- orthorhombic CoTaB2 (#62): r²SCAN rigidity modulus 194 GPa, elastic modulus 483 GPa